Relaxed structures from a DFT study of C on Si's site next to Mg on Si's site in Si3N4 (P63/m)

They can include metastable forms, forms that only their symmetry keeps from distorting, and reference structures, such as a clean host or a free molecule. Many lattices were held, and may come from another functional. Learned potentials proposed many of the starting structures, and made any amorphous part.

A supercell with the defect (1 C, 1 Mg, 96 N and 70 Si atoms, charge -1, net moment 1 μB), relaxed in HSE06:
168
Lattice="0 -13.173 0 11.4082 -6.5865 0 -3.8027 6.5865 11.6245" pbc="T T T"
N 3.921 -2.269 0.609
Si 11.154 -17.014 0.748
N 8.672 -15.375 0.739
Si 5.445 -14.686 0.692
Si 10.022 -14.288 0.726
N 5.222 -12.962 0.725
N 8.975 -11.199 0.728
Si 7.389 -10.507 0.724
N 4.817 -8.782 0.729
N 7.597 -8.796 0.744
N -0.013 -8.728 0.729
Si 1.594 -8.1 0.732
Si 9.178 -8.109 0.737
Si 6.221 -7.76 0.729
N 1.402 -6.378 0.732
N 9.023 -6.382 0.739
N 5.197 -4.719 0.713
Si 3.64 -3.947 0.685
N 1.363 -11.006 0.784
N 1.007 -1.957 0.774
C 1.747 -0.767 0.815
N 2.102 -13.392 2.071
N 2.796 -4.399 2.146
N 10.376 -17.567 2.197
Si 7.829 -15.854 2.179
N 6.259 -15.121 2.17
N 9.991 -13.351 2.179
Si 5.182 -12.022 2.169
Si 2.165 -11.605 2.173
Si 9.822 -11.627 2.18
N 3.782 -11.002 2.186
N 6.58 -10.998 2.183
Si 4.004 -9.274 2.182
N 10.017 -8.552 2.194
N 2.435 -8.541 2.188
N 6.203 -6.813 2.187
Si 1.39 -5.415 2.166
Si 8.985 -5.43 2.189
Si 6.02 -5.089 2.173
N 0.014 -4.355 2.159
N 7.604 -4.396 2.179
Si 0.199 -2.641 2.198
N 3.785 -2.167 3.516
N 8.63 -15.353 3.629
Si 5.395 -14.685 3.604
Si 10.019 -14.314 3.628
N 5.192 -12.963 3.624
N 1.366 -11.186 3.645
N 8.987 -11.186 3.633
Si 7.396 -10.5 3.635
N 0 -8.766 3.631
N 4.819 -8.778 3.631
N 7.601 -8.784 3.646
Si 1.592 -8.091 3.636
Si 9.188 -8.101 3.648
Si 6.219 -7.752 3.638
N 1.412 -6.364 3.621
N 9.017 -6.376 3.643
N 5.175 -4.608 3.618
Si 3.59 -3.899 3.596
N 0.999 -2.197 3.65
Si 2.365 -1.169 3.555
Si -0.223 -10.479 3.65
N 2.388 -0.211 5.019
Si 5.181 -12.016 5.083
Si 2.207 -11.655 5.081
N 3.798 -10.979 5.083
N 6.586 -11 5.086
Si 4.007 -9.263 5.087
N 2.428 -8.546 5.087
N -1.425 -6.791 5.063
N 6.183 -6.788 5.079
Si 1.384 -5.424 5.08
Si 8.986 -5.42 5.096
Si -1.599 -5.071 5.098
Si 6.01 -5.059 5.076
N -0.004 -4.395 5.088
N 2.783 -4.391 5.057
N 7.601 -4.386 5.073
Si 0.194 -2.685 5.101
Si 7.819 -2.665 5.089
N -1.378 -1.96 5.094
N 6.217 -1.973 5.059
N -1.017 2.186 5.102
N 8.619 -15.347 6.535
N 5.213 -12.971 6.53
N 1.382 -11.219 6.54
N 8.989 -11.13 6.529
Si 7.398 -10.481 6.538
N 4.832 -8.776 6.529
N 7.599 -8.763 6.543
Si 9.194 -8.096 6.548
Si 6.217 -7.734 6.536
N 1.439 -6.368 6.529
N 9.021 -6.372 6.544
N 5.168 -4.626 6.529
Si 3.586 -3.921 6.524
N 1.014 -2.16 6.531
N 3.797 -2.205 6.481
Si 5.388 -1.527 6.52
Si 2.427 -1.162 6.492
Si -0.203 -10.488 6.562
N 0.008 -8.775 6.568
Si 1.596 -8.095 6.552
Si -1.388 -7.708 6.562
N -1.345 -6.696 7.873
Si 5.204 -12.027 7.991
N 3.818 -10.991 7.985
N 6.605 -11.002 7.995
Si 4.036 -9.275 7.99
N 2.471 -8.536 7.988
N 6.18 -6.795 7.989
Si 1.351 -5.43 7.991
Si -1.578 -5.063 7.98
Si 6.017 -5.067 7.983
N 2.782 -4.419 7.984
N 7.598 -4.407 7.958
N 0.009 -4.348 8.001
Si 0.216 -2.651 7.995
Si 7.808 -2.674 8.005
N 6.2 -1.99 7.964
N -1.367 -1.941 7.998
N 2.427 -0.234 7.957
Si -2.417 1.172 7.999
Si 2.231 1.488 7.984
N -0.994 2.168 8.012
N 4.871 -8.799 9.434
N 7.621 -8.786 9.45
Si 6.241 -7.741 9.44
N 1.384 -6.386 9.449
N 5.189 -4.612 9.442
Si 3.596 -3.922 9.433
N 3.813 -2.211 9.429
Si 5.408 -1.535 9.437
Si 2.44 -1.171 9.428
N 5.237 0.197 9.446
N 1.401 1.856 9.44
N -2.892 4.346 9.439
Si 7.416 -10.508 9.455
Si 1.658 -8.118 9.47
N -2.411 -4.636 9.482
N 1.022 -2.167 9.45
Si -2.207 -1.505 9.451
N -2.423 0.215 9.451
Si -0.157 2.638 9.475
N 0.183 -8.899 9.643
Mg -1.349 -7.668 9.596
Si 5.204 -12.029 10.902
N 3.825 -10.989 10.898
N 6.595 -10.991 10.914
Si 4.072 -9.275 10.899
N 2.568 -8.469 10.901
N 6.188 -6.774 10.886
Si 1.377 -5.436 10.897
Si 6.027 -5.042 10.902
N -0.018 -4.41 10.913
N 2.78 -4.411 10.89
Si 0.207 -2.686 10.894
Si 7.815 -2.627 10.874
N -1.366 -1.954 10.901
N 6.202 -1.975 10.922
N 2.442 -0.246 10.894
Si -2.428 1.164 10.906
Si 2.246 1.472 10.891
N -1 2.117 10.897
Si -1.642 -5.021 11.002
N 7.616 -4.362 10.979
N -1.76 -6.715 11.332
